Computed values

(Sr0.125Ca0.875)2SiO4 (P2_1/c), random solid solution | DFT (r2SCAN) | ΔE_f -3.31 eV/atom